Calculated properties

1. Zr5P2S4 (space group R-3m), As dopant on a P site, 1 in every 6 substituted: rVV10 substitution energy E_sub 0.8 eV
2. SnZnSe2 (space group Pmn2_1): rev-vdW-DF2 volume 26 A^3/atom
3. BaPdSn3, (100) film, about 10 Å thick, with Ni for the outermost Pd: DFT-PBEsol work function 3.7 eV
4. Rb2H2Te (space group C2/c), (010) surface, 5.9 Å slab: SCAN+rVV10 electron affinity χ 0.9 eV
5. Nb2Ru, (001) film, about 10 Å thick, with V for the outermost Nb: DFT-r2SCAN magnetic moment per atom 0.8 μB/atom
6. Zr2Co2Sn, (100) film, about 11 Å thick (on the ordered crystal's own axes), with Ir for the outermost Co: HISS density of states N(E) averaged over approximately E_F ± 0.2 eV 0.501 states/eV per atom
7. VSiO3 (space group C2/c), (001) surface, 9.9 Å film: DFT-PBEsol (remark: not the ground state) work function 4.3 eV
8. BaPdZn2 (space group R3m), (11-20) surface, 6.6 Å slab: MACE-MPA-0 (machine-learned potential) surface energy γ 0.7 J m-2
9. Pd8AuSn2 (space group C2/m), (100) surface, 13.3 Å film: DFT-HSE06 work function 4.5 eV
10. La4Zn3Ga (space group R-3m): DFT-PBEsol C33 106.2 GPa, C44 23.42 GPa, Hill-averaged Poisson ratio 0.283, longitudinal sound speed in the polycrystalline material 3.652 km s⁻¹, polycrystalline transverse sound velocity 2.008 km s⁻¹, θ_D from the mean sound velocity 227.3 K
11. NaCl-type InAs, Al dopant on an In site, 1 in every 16 substituted: DFT-PBEsol cell length a 5.629 Å, average of the 6 shortest interatomic distances from the doping site 2.650 Å, relative change in volume per atom -1.027 %
12. Sr2RuCuO6 (space group R3): WC (remark: doubtful: it includes the strain energy of another functional's geometry) heat of formation -1.7 eV/atom
13. Zn2STe (space group Cm), neutral Zn vacancy (site 5 of 6), 36-atom cell, from the pure elements: DFT-PBEsol formation energy E_f 2.8 eV
14. CaAg2Se2 (space group P-3m1): DFT-HSE06 volume 23 A^3/atom
15. Ta2Ge (space group I4/mcm), (101) surface, 10.0 Å slab: DFT-HSE06 work function 4.0 eV
16. Ba2TbNbO6 (space group I4/m), (100) surface, 11.9 Å slab: DFT-PBEsol magnetic moment per atom 0.6 μB/atom
17. SrVNiAs2 (space group I-4m2), neutral V vacancy, 25-atom cell: AM05 density of states N(E) averaged over approximately E_F ± 0.4 eV 0.612 states/eV per atom, spin polarisation near the Fermi level 2.16 %, net μ_spin per cell 0.279 μB, largest local magnetic moment (spin contribution) 0.117 μB
18. Cd4ZnS4Se (space group R3m): r2SCAN+D4 heat of formation -0.9 eV/atom
19. ZrAg5 (space group P4/mmm): DFT-r2SCAN heat of formation 0.0 eV/atom
20. CrZrCN (space group R3m), (11-20) surface, 6.3 Å film: DFT-HSE06 (remark: not the ground state) calculated E_gap 0.0 eV
21. L21 NbRu2Al, Si dopant on an Al site, 1 in every 8 substituted: optB88-vdW (remark: doubtful: it includes the strain energy of another functional's geometry) substitution energy E_sub 0.7 eV
22. MnIrCoSi (space group Imm2): HSE12s density of states N(E) averaged over approximately E_F ± 0.4 eV 0.269 states/eV per atom, spin polarisation near the Fermi level 16.30 %, largest local magnetic moment (spin contribution) 4.026 μB
23. Ti3Ru2 (space group P4/mmm), (101) surface, 11.9 Å slab: DFT-r2SCAN density of states N(E) averaged over approximately E_F ± 0.2 eV 0.700 states/eV per atom
24. Co2Pt3Ni (space group P4/mmm): LDA (VWN) density of states N(E) averaged over approximately E_F ± 0.4 eV 1.332 states/eV per atom, spin polarisation near the Fermi level -41.26 %, largest local magnetic moment (spin contribution) 1.899 μB